Computed values

gallium arsenide GaAs (space group No. 216), ordered alloy with Al substituting for 1 of 8 Ga atoms, F-43m Ga7AlAs8 simulation cell, zero net charge
functional: r2SCAN
remark: good to about 1 Å³
volume change per Al atom relative to the pure host: 0.2 Å^3

amorphous oxide with a metal composition of In:Ga:Zn = 10:1:1, In atom (with a share of the trapped electrons; neighbours O at 2.13, 2.19, 2.30, 2.35 and 2.58 Å; nearest metal In at 3.20 Å; 2.01 Å from the defect) at an O vacancy (charge 0; the missing O was bonded to 4 In; nearest metals In at 1.8 Å, In at 2.0 Å, In at 2.4 Å, In at 2.7 Å and In at 3.9 Å)
functional: r2SCAN
remark: not checked against measurements; a learned potential made the glass; with the core hole its sign may differ
In 1s BE shift (initial state only) vs. mean In BE of the defect-free film: 0.61 eV
defect-induced initial-state shift in the In 1s binding energy of the same atom: 0.37 eV

Br-covered Nb(110) at a coverage of 4.3 Br atoms/nm², starting from the clean surface, periodic surface cell, 0.92 nm² in area
functional: r2SCAN+rVV10
remark: from a provisional projection
⟨ICOHP⟩ of Br–Nb bonds, added Br bound to 3 Nb: -2.08 eV
mean ICOBI per Br–Nb bond, added Br with 3 Nb neighbours: 0.33

anatase TiO2, Cr(Ti), μ_tot(q = +3) = 1 μB, μ_tot(q = +2) = 2 μB
functional: HISS
remark: the same atoms are lower as another defect; the spin is unsure
mass-weighted displacement ΔQ between charge states +3 and +2: 3.11 amu^½ Å
maximum ionic displacement between the +3 and +2 charge states: 0.23 Å

the second transition state in the aqueous cleavage of the Si-N bond of Si(OH)3-NHSiF3 (a cluster model of silicon nitride) by water (helped by H3PO4), 3 further explicit waters, etchant at 1 mol/L, associative path; at this point: H transfer
functional: ωB97M-V/SMD//B3LYP-D4
Si–N(leaving group) Wiberg bond index: 0.36
IAO partial charge of the central Si: 1.86 e
IAO atomic charge on the departing N atom: -1.00 e

HCl-covered 4H-SiC(11-20) (14.9 HCl per nm², starting from the bare surface), periodic surface cell, 1.07 nm² in area
functional: r2SCAN+rVV10
remark: a rebuilt layer, which a real surface needn't reach; from a provisional projection
mean pre-modification ICOHP of the unbroken back bonds to C for a lifted surface Si atom that binds 2 added Cl: -8.88 eV
mean ICOHP per surviving Si–C back bond on the modified surface (lifted surface Si bonded to 2 of the added Cl atoms): -6.86 eV

organosilicate glass (SiCOH) with CH3/Si = 1/3 (Si30C10O55H30 model), reaction Si-O + HBr → Si-Br + H-O of one molecule with one Si-O bond, single reaction site picked for a low TS: breaking bond 1.62 Å, first shell of attacked Si 4 O, first shell of leaving O 2 Si, angle at leaving atom 122°
functional: transition-state theory on r2SCAN+rVV10
remark: not checked against measurements; the glass is a bond-switching model; may be several orders of magnitude too high; rough, as the saddle's unstable mode wasn't resolved; the attacked bond doesn't fully break; no tunnelling or back reaction
log10(k/s⁻¹) at 25 °C, with the molecule already next to the bond: -7.3
log10 of the number of reactions per bond per second at 25 °C when equilibrated with the gas at 1 bar: -7.7

gas-phase dissociation TePhCl → TeCl + Ph
functional: B2GP-PLYP-D3(BJ)//ωB97X-D3(BJ)
remark: not checked against measurements
BDE at 0 K: 2.78 eV

amorphous oxide with a metal composition of In:Ga:Zn = 2:1:2, Ga atom (bonded to 4 O; 3.30 Å from the defect) at an O vacancy with one H 2.9 Å away (charge -1; as H on metal; the missing O was bonded to 2 Ga and 1 Zn; the metals nearest to the vacant site are In at 2.1 Å, In at 2.1 Å, Zn at 2.2 Å, Zn at 3.3 Å and Ga at 3.4 Å)
functional: LAK on r2SCAN geometries
remark: such values missed their lab check; a learned potential made the glass; it may ionize in a larger cell; metals trap two of the electrons, and in HSE06 such forms are almost never as stable as charge +1; includes a lasting rearrangement of the glass
⁷¹Ga quadrupole coupling C_Q (eQV_zz/h): -19.4 MHz

Mo3Al intermetallic (space group No. 223), Y diffusion by exchange with a vacancy, on the Mo sublattice, in a pair with one Mo vacancy
functional: optB86b-vdW on r2SCAN geometries
remark: not checked against measurements; activation energies built on it missed their lab check
activation energy for migration in the [010] direction: 4.42 eV
upper bound on the 3D migration barrier: 4.53 eV
energy of the highest solute–vacancy exchange transition state above the lowest-energy solute–vacancy pair: 4.42 eV

gallium nitride GaN, (V(N)–S(N)) defect complex, μ_tot(q = +1) = 1 μB, μ_tot(q = 0) = 0 μB
functional: r2SCAN
remark: such energies were too low in their lab check
E_abs for electron photoemission to the conduction band from q = 0 (vertical): 1.08 eV
vertical transition energy for radiative hole capture, initial charge state 0: 1.29 eV

amorphous Ga-Zn-O with Ga:Zn = 1:2, O atom (bonded to 1 Ga and 3 Zn; 2.88 Å from the defect) at an O vacancy holding one H (charge -1; as H on metal; the missing O was bonded to 1 Ga and 2 Zn; nearest metals Zn at 1.5 Å, Ga at 1.6 Å, Zn at 1.9 Å, Ga at 3.2 Å and Zn at 3.2 Å)
functional: r2SCAN
remark: such values missed their lab check; a learned potential made the glass; metals trap two of the electrons, and in HSE06 such forms are almost never as stable as charge +1; the sign means little, as η is near 1
¹⁷O quadrupolar coupling constant C_Q: -2.11 MHz
asymmetry ηQ of the quadrupole coupling tensor: 0.93

gas-phase dissociative electron attachment e⁻ + PMe2(OSiMe3) → PMe(OSiMe3) + CH3⁻
functional: CCSD(T)//ωB97X-D3(BJ)
remark: not checked against measurements
thermochemical onset at 0 K: 3.02 eV

polar o-HfO2 with 6.25% of the cations replaced by Gd and 1.56% of the O sites left vacant as compensation, (001)-oriented film at +2% biaxial strain, single Hf30Gd2O63 special quasirandom structure, lowest unconstrained polarization-switching path found for 32 formula units
functional: LDA
remark: not checked against measurements; the path passes a structure below both polar states; its saddle is one of uniform reversal
ferroelectric switching energy barrier: 15.3 meV per formula unit

clean (0001) surface of the β polymorph of Si3N4, band of the C-C stretch of CH3 bonded to C (mixed with the rock of CH3 bonded to C; the highest in wavenumber of 3 such; 4 modes per cell) at the reacting site after the step Hf(NEtMe)4 → Hf(NEtMe)3* + NEtMe*, computational cell 1.5 nm² in area
functional: r2SCAN+rVV10
remark: the product may have lower forms
⟨d⟩ of the stretching bonds: 1.526 Å
Cartesian force constant of the bonded pair projected onto the bond axis: 17.6 eV/Å²
contrib. of named motion to band: 28 %

hydroxylated α-Al2O3(0001), with 15.3 bridging OH per nm², band of the antisymmetric Si-C stretch of CH3 bonded to Si (mixed with the rock of CH3 bonded to Si; one mode per cell) at the reacting site after the step O-H* + SiMe2(NMe2)2 → O-SiMe2(NMe2)* + HNMe2, 1.4 nm² cell
functional: rev-vdW-DF2
remark: not checked against measurements; the product may have lower forms
infrared intensity I⊥ (per cell, field perpendicular to the surface plane): 1.9 km/mol